First-principles data

r2SCAN+rVV10 predicts that an isolated sheet of monoclinic Co1 I3 in C2/m, no. 12 (3L) (remark: doubtful) has a hole effective mass (harmonic mean over directions) of 0.815 m_0.

r²SCAN gives Na2Li3SbO5 in Cm a volume per atom of 11.1 Å3/atom.

HSE predicts that HfZrNb2N4 in P-6m2 has a DOS near EF (about ±0.4 eV) of 0.298 states/eV per atom.

PBE0 predicts that trigonal Al2 Ga4 N1 P5 in P3m1, no. 156 has a calculated largest gap near EF of 1.196 eV and a calculated HOMO-LUMO energy gap ΔEHL of 1.196 eV.

MACE-MPA-0 (machine-learned potential) gives Sr5Se4Te in I4/m (remark: without LO-TO splitting) a highest phonon wavenumber at q = 0 (without LO–TO splitting) of 154 cm^-1.

vdW-DF predicts that palladium replacing vanadium (Pd_V) in zircon-type ScVO4 (1 of 8 replaced) has a net spin magnetisation per cell of 1 μ_B and a largest on-site spin moment of 0.355 μ_B.

GGA-PBEsol predicts that antimony replacing arsenic (SbAs) in monoclinic As1 Cu1 O4 Tl2 in P2_1, no. 4 (1 of 4 replaced) (remark: doubtful: two programs disagree under PBEsol) has a substitution energy of 1.04 eV.

r²SCAN predicts that tantalum replacing yttrium (TaY) in orthorhombic Ge3 In1 Pd4 Y2 in C222, no. 21 (1 of 6 replaced) has a mean distance between the dopant and its 16 nearest neighbours of 3.151 Å and a change in average atomic volume of -1.650 %.